Calculated properties

r2SCAN predicts that Ba3Zn8Ga3 [C2/m] has an ε2 at 3 eV excluding the intraband (Drude) term of 13 and an ε2 at 5 eV excluding the intraband (Drude) term of 4.5.

r²SCAN+rVV10 gives Ta2CSb2 [R-3m] an average atomic basin volume of tantalum from Bader analysis of 13.6 Å³, an average atomic basin volume of carbon from Bader analysis of 11.4 Å³ and an average atomic basin volume of antimony from Bader analysis of 29.7 Å³.